Simulation summary

crystal & space group & theory & formation energy [eV per atom] & measured \\
\hline
Ba$_{2}$CaBr$_{6}$ & Immm & DFT (r2SCAN) & -2.4 & - \\
YNiSi3 & Cmmm & DFT (r2SCAN) & -0.7 & - \\
Li(H$_{2}$S)(SH) & C2/m & rev-vdW-DF2 & -0.4 & - \\
Sn$_{2}$PoTe & P4/mmm & DFT (r2SCAN) & -0.2 & - \\
ordered CuTe$_{0.25}$S$_{0.75}$ & P-43m & r²SCAN+rVV10 & -0.2 & - \\
OsSi & Pm-3m & DFT (r2SCAN) & -0.3 & OsSi (P213): formation enthalpy -65.2 kJ/mol (298 K) \\
HfSe$_{2}$S & P2$_{1}$/m & r²SCAN+D4 & -1.3 & - \\
ScRe$_{4}$Si$_{2}$ & Cmmm & DFT (r2SCAN) & -0.4 & - \\
SrCu2 & I41/amd & DFT (r2SCAN) & 0.0 & - \\
BAsO3 & Cc & DFT (r2SCAN) & -1.9 & - \\
ScAuGe & P-6m2 & DFT (r2SCAN) & -0.8 & - \\
cubic perovskite SrThO$_{3}$ & - & hybrid DFT (HSE06) & -3.2 & - \\
CdSnS$_{2}$ & R-3m & DFT (r2SCAN) & -0.5 & - \\
Li2CaAu4 & I4/mmm & DFT (r2SCAN) & -0.6 & - \\
zinc-blende BeS & F-43m & DFT (r2SCAN) & -1.2 & formation enthalpy -55.8 kcal/mol (298 K) \\
Nb$_{3}$Re & P4/mmm & DFT (r2SCAN) & -0.2 & - \\
CaNbO$_{2}$N & P4bm & r²SCAN+rVV10 & -2.6 & - \\
Li$_{4}$MgP$_{2}$ & R3m & DFT (r2SCAN) & -0.8 & - \\
NaTh$_{2}$S$_{6}$ & Pmm2 & r²SCAN+rVV10 & -1.7 & - \\
Hg$_{4}$B$_{4}$O$_{8}$·H$_{2}$O & C2 & DFT (r2SCAN) & -1.6 & - \\
BeICl & Pbam & r²SCAN+rVV10 & -1.1 & - \\
HfCuAl$_{2}$ & P4/mmm & DFT (r2SCAN) & -0.4 & - \\
VNiB$_{3}$ & Cmcm & DFT (r2SCAN) & -0.6 & - \\
YCH & C2/m & DFT (r2SCAN) & -0.6 & - \\